Simulation summary

Crystal & Functional & Remark & Result \\
\hline
amorphous Ge34Te66 & r2SCAN with HSE06's shift & a learned potential made the glass; this method failed a lab check: Tauc gap, between like materials & calculated Tauc gap 0.474 eV \\
Y$_{0.65}$Zr$_{0.19}$Hf$_{0.1}$Ta$_{0.06}$O$_{1.7}$ glass & r2SCAN with HSE06's shift & a learned potential made the glass & calculated Tauc gap 5.182 eV; refractive index at 633 nm 2.045 \\